Simulation summary

formula	method	Hirshfeld (stockholder) charge of tungsten in the product [e]
gas-phase oxidative addition WCp2 + SiH2Cl2 → W(SiH2Cl)Cp2Cl	ωB97X-D3(BJ)	0.22